{"formula": "additional B atom in a-Ta2N", "case": "mean over cells, at the highest saddle of the easiest endless path", "xc": "r²SCAN", "remark": "a learned potential made the glass", "distance from B to the nearest host atom [Å]": 1.76, "coordination number of B": 6.3}
{"formula": "additional B atom in a-MoN", "case": "mean over cells, at the highest saddle of the easiest endless path", "xc": "r²SCAN", "remark": "a learned potential made the glass", "distance from B to the nearest host atom [Å]": 1.83, "coordination number of B": 6.3}